First-principles data

At the r2SCAN level, Mg2Ag5Zn [Pbam] shows an electrons per atom (filled shells, Ag 4d) of 9.9, a band centre from the Fermi level (filled shells, Ag 4d) of -5.23 eV, an electrons per atom (filled shells, Zn 3d) of 10 and a band centre from the Fermi level (filled shells, Zn 3d) of -7.67 eV. According to r2SCAN, Y20Sn12C [P2/m] has an electrons per atom (filled shells, C 2p) of 3.3 and a band centre from the Fermi level (filled shells, C 2p) of -2.11 eV.